Computed values

crystal & space group & functional & result \\
\hline
TiMoN2 & P63/mmc & r2SCAN & crystal density 7.33 g/cc; energy relative to competing phases 202 meV/atom; cohesive energy 6.01 eV/atom; density of states at the Fermi level 0.69 per eV per atom \\
MgPd4H4 & I4/m & r2SCAN & crystal density 8.63 g/cc; energy relative to competing phases 19 meV/atom; cohesive energy 3.31 eV/atom; density of states at the Fermi level 0.18 per eV per atom \\
Bi2Ga4O9 & Pbam & r2SCAN & crystal density 7.14 g/cc; energy relative to competing phases -21 meV/atom; cohesive energy 4.61 eV/atom \\
hexagonal BaGdZn2Ge2 & P63/mmc, no. 194 & r2SCAN & crystal density 6.57 g/cc; energy relative to competing phases 8 meV/atom; cohesive energy 3.45 eV/atom; density of states at the Fermi level 0.24 per eV per atom \\